Simulation summary

## amorphous oxide of In and Zn in the atomic ratio 1:3, O atom (bonded to 4 Zn; 3.14 Å from the defect) at an O vacancy holding one H (charge -1; as H on metal; the missing O was bonded to 1 In and 3 Zn; nearest metals Zn at 1.9 Å, Zn at 2.0 Å, Zn at 2.1 Å, In at 2.2 Å and Zn at 3.1 Å)
HSE06 on r2SCAN geometries results
remark: such values missed their lab check; a learned potential made the glass; it may ionize in a larger cell; metals trap two of the electrons, and in HSE06 such forms are almost never as stable as charge +1
quadrupole coupling C_Q of ¹⁷O: -2.56 MHz

## amorphous In-Ga oxide (In:Ga = 1:5), O atom (bonded to 3 Ga; 3.87 Å from the defect) at interstitial H (charge -1; as H on metal; nearest metals Ga at 1.6 Å, Ga at 2.3 Å, Ga at 2.4 Å, Ga at 2.9 Å and In at 3.2 Å)
r²SCAN results
remark: such values missed their lab check; a learned potential made the glass; usually not the lowest form at this charge
quadrupole coupling C_Q of ¹⁷O: 6.57 MHz
field-gradient asymmetry η: 0.52

## amorphous InGaZnO4, O atom (bonded to 1 In, 1 Ga and 1 Zn; 3.18 Å from the defect) at an O vacancy holding one H (charge -1; as H on metal; the missing O was bonded to 1 In, 2 Ga and 1 Zn; nearest metals Zn at 1.9 Å, Ga at 1.9 Å, In at 2.5 Å, Ga at 2.9 Å and Ga at 3.1 Å)
HSE06 on r2SCAN geometries results
remark: such values missed their lab check; a learned potential made the glass; it may ionize in a larger cell; metals trap two of the electrons, and in HSE06 such forms are almost never as stable as charge +1; includes a lasting rearrangement of the glass
quadrupole coupling C_Q of ¹⁷O: 5.56 MHz

## amorphous In-Ga-Zn oxide (In:Ga:Zn = 3:2:1), O atom (bonded to 3 In and 1 Ga; 3.97 Å from the defect) at an O vacancy (charge 0; the missing O was bonded to 1 In and 2 Ga; nearest metals In at 1.7 Å, Ga at 1.8 Å, Ga at 2.6 Å, Ga at 3.1 Å and In at 3.8 Å)
LAK on r2SCAN geometries results
remark: such values missed their lab check; a learned potential made the glass
quadrupole coupling C_Q of ¹⁷O: -1.94 MHz

## amorphous In$_2$O$_3$, O atom (bonded to 4 In; 3.34 Å from the defect) at interstitial H (charge -1; as a hydroxyl; nearest metals In at 2.6 Å, In at 2.7 Å, In at 2.7 Å, In at 2.9 Å and In at 2.9 Å)
LAK on r2SCAN geometries results
remark: such values missed their lab check; a learned potential made the glass; metals trap two of the electrons, and in HSE06 such forms are almost never as stable as charge +1; includes a lasting rearrangement of the glass
quadrupole coupling C_Q of ¹⁷O: 2.09 MHz

## amorphous oxide of In and Ga in the atomic ratio 2:1, O atom (bonded to 2 In and 1 Ga; 2.49 Å from the defect) at interstitial H (charge -1; as H on metal; nearest metals In at 1.8 Å, In at 2.0 Å, In at 2.1 Å, Ga at 3.2 Å and In at 3.5 Å)
LAK on r2SCAN geometries results
remark: such values missed their lab check; a learned potential made the glass; usually not the lowest form at this charge
quadrupole coupling C_Q of ¹⁷O: 3.76 MHz

## amorphous oxide of In and Ga in the atomic ratio 1:1, O atom (bonded to 3 In and 1 Ga; 3.14 Å from the defect) at an O vacancy with one H 2.5 Å away (charge -1; as H on metal; the missing O was bonded to 3 In; the metals nearest to the vacant site are In at 1.6 Å, In at 1.9 Å, In at 2.2 Å, Ga at 3.2 Å and In at 3.5 Å)
r²SCAN results
remark: such values missed their lab check; a learned potential made the glass; metals trap two of the electrons, and in HSE06 such forms are almost never as stable as charge +1
quadrupole coupling C_Q of ¹⁷O: 3.23 MHz
field-gradient asymmetry η: 0.52

## amorphous oxide of In and Zn in the atomic ratio 2:1, O atom (bonded to 2 In and 2 Zn at 1.96 to 2.30 Å), no defects, quench #8
r²SCAN results
remark: such values missed their lab check; a learned potential made the glass
quadrupole coupling C_Q of ¹⁷O: 1.89 MHz
field-gradient asymmetry η: 0.83

## amorphous oxide of Ga and Zn in the atomic ratio 1:2, O atom (bonded to 1 Ga and 3 Zn; to 1 Ga and 2 Zn without the defect; 2.82 Å from the defect) at an O vacancy holding two H (charge 0; as two H on metals; the missing O was bonded to 1 Ga and 3 Zn; nearest metals Ga at 1.8 Å, Zn at 2.1 Å, Zn at 2.2 Å, Zn at 3.1 Å and Zn at 3.2 Å)
LAK on r2SCAN geometries results
remark: such values missed their lab check; a learned potential made the glass; includes a lasting rearrangement of the glass
quadrupole coupling C_Q of ¹⁷O: 4.55 MHz

## amorphous Ga$_2$O$_3$, O atom (bonded to 3 Ga; 2.42 Å from the defect) at an O vacancy with one H 2.9 Å away (charge -1; as H on metal; the missing O was bonded to 3 Ga; the metals nearest to the vacant site are Ga at 1.3 Å, Ga at 1.6 Å, Ga at 2.6 Å, Ga at 3.5 Å and Ga at 3.5 Å)
LAK on r2SCAN geometries results
remark: such values missed their lab check; a learned potential made the glass; metals trap two of the electrons
quadrupole coupling C_Q of ¹⁷O: 5.52 MHz

## amorphous indium gallium zinc oxide with an atomic ratio of In:Ga:Zn = 1:4:1, O atom (bonded to 3 Ga; 2.84 Å from the defect) at an O vacancy (charge 0; the missing O was bonded to 1 In, 2 Ga and 1 Zn; nearest metals Ga at 1.5 Å, Zn at 1.7 Å, Ga at 2.3 Å, In at 2.3 Å and Ga at 3.5 Å)
HSE06 on r2SCAN geometries results
remark: such values missed their lab check; a learned potential made the glass
quadrupole coupling C_Q of ¹⁷O: 5.19 MHz

## amorphous oxide of In and Zn in the atomic ratio 5:1, O atom (bonded to 4 In; 3.23 Å from the defect) at an O vacancy holding one H (charge -1; as H on metal; the missing O was bonded to 3 In; nearest metals In at 1.9 Å, In at 2.0 Å, In at 3.4 Å, In at 3.5 Å and Zn at 3.5 Å)
LAK on r2SCAN geometries results
remark: such values missed their lab check; a learned potential made the glass; it may ionize in a larger cell; metals trap two of the electrons, and in HSE06 such forms are almost never as stable as charge +1
quadrupole coupling C_Q of ¹⁷O: 2.69 MHz

## amorphous oxide of In and Ga in the atomic ratio 3:1, O atom (bonded to 3 In and 1 Ga at 1.89 to 2.37 Å), no defects, quench #7
HSE06 on r2SCAN geometries results
remark: such values missed their lab check; a learned potential made the glass
quadrupole coupling C_Q of ¹⁷O: 4.24 MHz

## amorphous indium gallium zinc oxide with an atomic ratio of In:Ga:Zn = 2:3:1, O atom (bonded to 2 In and 1 Ga; to 2 In and 2 Ga without the defect; 3.09 Å from the defect) at interstitial H (charge -1; as a hydroxyl; nearest metals Ga at 2.3 Å, Ga at 2.3 Å, Ga at 2.7 Å, In at 2.8 Å and In at 2.9 Å)
r²SCAN results
remark: such values missed their lab check; a learned potential made the glass; metals trap two of the electrons, and in HSE06 such forms are almost never as stable as charge +1
quadrupole coupling C_Q of ¹⁷O: 4.61 MHz
field-gradient asymmetry η: 0.23

## amorphous indium gallium zinc oxide with an atomic ratio of In:Ga:Zn = 1:3:2, O atom (bonded to 2 Ga and 1 Zn; 3.90 Å from the defect) at an O vacancy holding two H (charge 0; as two H on metals; the missing O was bonded to 2 Ga and 2 Zn; nearest metals Zn at 1.9 Å, Ga at 2.0 Å, Ga at 2.1 Å, Zn at 2.4 Å and Zn at 3.4 Å)
r²SCAN results
remark: such values missed their lab check; a learned potential made the glass
quadrupole coupling C_Q of ¹⁷O: 5.39 MHz
field-gradient asymmetry η: 0.51

## amorphous indium gallium zinc oxide with an atomic ratio of In:Ga:Zn = 10:1:1, O atom (bonded to 4 In at 2.10 to 2.27 Å), no defects, quench #6
r²SCAN results
remark: such values missed their lab check; a learned potential made the glass
quadrupole coupling C_Q of ¹⁷O: 2.20 MHz
field-gradient asymmetry η: 0.47

## amorphous indium gallium zinc oxide with an atomic ratio of In:Ga:Zn = 5:1:3, O atom (bonded to 2 In and 1 Ga; 2.55 Å from the defect) at an O vacancy (charge +2; the missing O was bonded to 1 In, 1 Ga and 1 Zn; nearest metals Ga at 1.8 Å, Zn at 2.1 Å, In at 2.4 Å, Zn at 3.3 Å and In at 3.4 Å)
r²SCAN results
remark: such values missed their lab check; a learned potential made the glass
quadrupole coupling C_Q of ¹⁷O: 5.46 MHz
field-gradient asymmetry η: 0.69

## amorphous indium gallium zinc oxide with an atomic ratio of In:Ga:Zn = 1:1:4, O atom (bonded to 1 Ga and 3 Zn; 2.54 Å from the defect) at interstitial H (charge -1; as H on metal; nearest metals Zn at 1.6 Å, Zn at 1.8 Å, Zn at 2.7 Å, Zn at 3.0 Å and Ga at 3.1 Å)
HSE06 on r2SCAN geometries results
remark: such values missed their lab check; a learned potential made the glass; usually not the lowest form at this charge
quadrupole coupling C_Q of ¹⁷O: -2.81 MHz

## amorphous Ga-Zn oxide (Ga:Zn = 5:1), O atom (bonded to 2 Ga and 1 Zn at 1.78 to 1.97 Å), defect-free, quenched sample 3
HSE06 on r2SCAN geometries results
remark: such values missed their lab check; a learned potential made the glass
quadrupole coupling C_Q of ¹⁷O: 5.86 MHz

## amorphous oxide of Ga and Zn in the atomic ratio 1:5, O atom (bonded to 4 Zn at 1.95 to 2.03 Å) (the higher in coupling of 2 such), no defects, quench #7
HSE06 on r2SCAN geometries results
remark: such values missed their lab check; a learned potential made the glass
quadrupole coupling C_Q of ¹⁷O: 2.85 MHz

## amorphous indium gallium zinc oxide with an atomic ratio of In:Ga:Zn = 4:1:1, O atom (bonded to 2 In and 1 Ga; to 3 In and 1 Ga without the defect; 3.48 Å from the defect) at an O vacancy holding one H (charge -1; as H on metal; the missing O was bonded to 4 In; nearest metals In at 1.8 Å, In at 2.1 Å, In at 2.5 Å, In at 2.5 Å and Ga at 3.4 Å)
HSE06 on r2SCAN geometries results
remark: such values missed their lab check; a learned potential made the glass; it may ionize in a larger cell; metals trap two of the electrons, and in HSE06 such forms are almost never as stable as charge +1
quadrupole coupling C_Q of ¹⁷O: 4.05 MHz

## amorphous oxide of In and Ga in the atomic ratio 1:2, O atom (bonded to 2 Ga; to 3 Ga without the defect; 2.77 Å from the defect) at an O vacancy with one H 3.4 Å away (charge +1; as H on metal; the missing O was bonded to 1 In and 3 Ga; the metals nearest to the vacant site are Ga at 1.8 Å, Ga at 2.0 Å, Ga at 2.2 Å, In at 2.7 Å and Ga at 3.3 Å)
LAK on r2SCAN geometries results
remark: such values missed their lab check; a learned potential made the glass
quadrupole coupling C_Q of ¹⁷O: 4.15 MHz

## amorphous indium gallium zinc oxide with an atomic ratio of In:Ga:Zn = 1:3:6, O atom (bonded to 1 In, 2 Ga and 1 Zn; 3.63 Å from the defect) at interstitial H (charge -1; as H on metal; nearest metals Zn at 1.7 Å, Zn at 1.7 Å, Ga at 2.9 Å, Zn at 3.1 Å and Ga at 3.4 Å)
LAK on r2SCAN geometries results
remark: such values missed their lab check; a learned potential made the glass; usually not the lowest form at this charge
quadrupole coupling C_Q of ¹⁷O: -2.03 MHz

## amorphous In-Zn oxide (In:Zn = 1:2), O atom (bonded to 2 In and 2 Zn; 3.61 Å from the defect) at an O vacancy (charge +2; the missing O was bonded to 4 Zn; nearest metals Zn at 2.0 Å, Zn at 2.4 Å, Zn at 2.8 Å, Zn at 2.8 Å and Zn at 3.1 Å)
r²SCAN results
remark: such values missed their lab check; a learned potential made the glass; includes a lasting rearrangement of the glass
quadrupole coupling C_Q of ¹⁷O: 3.25 MHz
field-gradient asymmetry η: 0.61

## amorphous In-Ga-Zn oxide (In:Ga:Zn = 1:2:1), O atom (neighbours Ga at 1.82 Å (which has 3 O), Ga at 1.87 Å (4 O), In at 2.38 Å (5 O); 2.36 Å from the defect) at an O vacancy holding one H (charge +1; as H on metal; the missing O was bonded to 1 In and 2 Ga; nearest metals Ga at 1.9 Å, In at 2.1 Å, Ga at 2.4 Å, Zn at 2.8 Å and In at 3.6 Å)
r²SCAN results
remark: such values missed their lab check; a learned potential made the glass
quadrupole coupling C_Q of ¹⁷O: 6.80 MHz
field-gradient asymmetry η: 0.26

## amorphous oxide of Ga and Zn in the atomic ratio 2:1, O atom (of a hydroxyl; neighbours Ga at 1.89 Å (which has 4 O), Zn at 2.15 Å (4 O), Zn at 2.15 Å (5 O); H at 0.977 Å; 0.98 Å from the defect) at interstitial H (charge +1; as a hydroxyl; nearest metals Ga at 2.3 Å, Zn at 2.6 Å, Zn at 2.6 Å, Ga at 3.1 Å and Zn at 3.1 Å)
HSE06 on r2SCAN geometries results
remark: such values missed their lab check; a learned potential made the glass
quadrupole coupling C_Q of ¹⁷O: -6.18 MHz
field-gradient asymmetry η: 0.86

## amorphous indium gallium zinc oxide with an atomic ratio of In:Ga:Zn = 2:1:3, O atom (bonded to 2 In and 2 Zn; 2.75 Å from the defect) at an O vacancy holding one H (charge +1; as H on metal; the missing O was bonded to 2 In, 1 Ga and 1 Zn; nearest metals Ga at 1.7 Å, In at 2.2 Å, In at 2.5 Å, Zn at 2.5 Å and Ga at 3.2 Å)
r²SCAN results
remark: such values missed their lab check; a learned potential made the glass
quadrupole coupling C_Q of ¹⁷O: 2.44 MHz
field-gradient asymmetry η: 0.36

## amorphous oxide of Ga and Zn in the atomic ratio 1:1, O atom (bonded to 3 Zn at 1.89 to 1.91 Å), no defects, quench #3
HSE06 on r2SCAN geometries results
remark: such values missed their lab check; a learned potential made the glass
quadrupole coupling C_Q of ¹⁷O: 5.40 MHz

## amorphous In-Ga-Zn oxide (In:Ga:Zn = 3:1:1), O atom (bonded to 3 In at 2.03 to 2.13 Å), defect-free, quenched sample 8
HSE06 on r2SCAN geometries results
remark: such values missed their lab check; a learned potential made the glass
quadrupole coupling C_Q of ¹⁷O: 6.13 MHz

## amorphous oxide of In and Zn in the atomic ratio 1:1, O atom (bonded to 4 In at 2.18 to 2.25 Å), no defects, quench #5
HSE06 on r2SCAN geometries results
remark: such values missed their lab check; a learned potential made the glass
quadrupole coupling C_Q of ¹⁷O: -2.56 MHz

## amorphous In-Ga-Zn oxide (In:Ga:Zn = 5:1:6), O atom (bonded to 1 In, 1 Ga and 1 Zn; to 1 In, 1 Ga and 2 Zn without the defect; 3.62 Å from the defect) at interstitial H (charge +1; as a hydroxyl; nearest metals Zn at 2.4 Å, Zn at 2.4 Å, In at 2.6 Å, Ga at 2.7 Å and In at 2.9 Å)
r²SCAN results
remark: such values missed their lab check; a learned potential made the glass; the sign means little, as η is near 1
quadrupole coupling C_Q of ¹⁷O: 3.42 MHz
field-gradient asymmetry η: 0.97